Q: What does r²SCAN+rVV10//rev-vdW-DF2 give for the reaction CH2CNCH* → CH2CNC* + H* on Ir(111) (remark: not checked against measurements)?
A: The energy change of the surface reaction, each species adsorbed on its own is -0.08 eV.

Q: What does r²SCAN+rVV10//rev-vdW-DF2 give for the reaction O2* → 2 O* on Ru(0001) precovered with 2.9 tmm per nm² (1.02 nm² cell, tmm: trimethylenemethane) (remark: not checked against measurements; an adsorbed state may be short-lived)?
A: The energy change of the surface reaction, each species adsorbed on its own is -3.76 eV.

Q: What does r²SCAN+rVV10//rev-vdW-DF2 give for the reaction NbBr5* + H* → NbBr4* + HBr* on Si-terminated NbSi2(10-12) (remark: this method puts whole depositions too far uphill)?
A: The energy change of the surface reaction, each species adsorbed on its own is 0.86 eV.

Q: What does rev-vdW-DF2 give for the dissociation of adsorbed CNH into adsorbed CN and H on Mo(110) (remark: not checked against measurements)?
A: The energy change of the surface reaction, each species adsorbed on its own is -0.74 eV.

Q: What does HSE06-D3(BJ)//r²SCAN+rVV10 give for the reaction N-[C3H7Cl2Si]* + HfCl4 → N-HfCl3* + [C3H7Cl2Si]Cl at a full inhibitor layer of trichloro(propyl)silane (bound by Si(nPr)Cl3 + H* → SiC3H7Cl2* + HCl; 2.6 per nm²), less one molecule per cell, on amorphous Si3N4 with 4.3 NH2 and 4.3 NH per nm² (1.16 nm² cell) (remark: not checked against measurements; its edge-sharing tetrahedra may be unusually reactive; one patch of a glass that a learned potential made; the slab has a lower form)?
A: The reaction energy from the separated reactants to the adsorbed products is -0.50 eV and the E(separated products) − E(separated reactants) is 0.37 eV.

Q: What does r²SCAN+rVV10//rev-vdW-DF2 give for the reaction TiF₂* + H* → TiF* + HF* on Al-terminated Al₃Ti(110) (remark: this method puts whole depositions too far uphill)?
A: The energy change of the surface reaction, each species adsorbed on its own is 2.03 eV.

Q: What does optB88-vdW//rev-vdW-DF2 give for the reaction CH2CO* + O* → CHCO* + OH* on Rh(111) (remark: not checked against measurements)?
A: The energy change of the surface reaction, each species adsorbed on its own is 0.14 eV.

Q: What does r²SCAN+rVV10 give for the reaction BuSH → SH* + C4H9* (BuSH = butanethiol) on clean Cu(100) (1.01 nm² supercell) (remark: not checked against measurements)?
A: The E(adsorbed products) − E(separated reactants), with the surface annealed is -1.84 eV.

Task: estimate the HSE06-D3(BJ)//r²SCAN+rVV10 result for the reaction Ga-O-H* + Hf(NMe2)4 → Ga-O-Hf(NMe2)3* + HNMe2 (next cycle's ligand exchange; following O-H* + GaMe3 → O-GaMe2* + CH4 and then O-GaMe2* + H2O → O-GaMe(OH)* + CH4 and then O-GaMe(OH)* + H2O → O-Ga(OH)2* + CH4; the grafted Ga is bonded to one O and one OH of the surface) on α-cristobalite SiO₂(101) with single silanols (one OH per surface Si) at 4.9 per nm² (1.63 nm² surface cell) (remark: not checked against measurements; other bonds change too).
Answer: E(separated products) − E(separated reactants) -1.31 eV, product-complex energy relative to the separated reactants (products adsorbed, not yet desorbed) -2.96 eV and desorption energy of the gaseous product 1.65 eV

Q: What does rev-vdW-DF2//r²SCAN+rVV10 give for the reaction AsH2* + H* → AsH* + H2(g) (elimination from an adsorbed fragment; the group's H leaves with the other site's H) at two bonded surface atoms (Si-AsH2 and Si-H) on H-terminated Si(110) (except at the reaction site) (1.25 nm² supercell) (remark: not checked against measurements)?
A: The reaction energy (to the separated products, at the best site found) is 1.26 eV.

Q: What does rev-vdW-DF2 give for the reaction Al(CH3)(Cp)* → Al(CH3)* + (Cp)* on Al-terminated RuAl(100) (remark: this method puts whole depositions too far uphill)?
A: The energy change of the surface reaction, each species adsorbed on its own is 0.36 eV.

Task: estimate the rev-vdW-DF2 result for the dissociation of adsorbed cyclo[C(CH₃)(SiH)CHCHCHCH] into adsorbed MeCp and SiH on the Si-terminated (011) surface of PtSi (lattice parameters b < a < c) (remark: not checked against measurements).
Answer: energy change of the surface reaction, each species adsorbed on its own 0.13 eV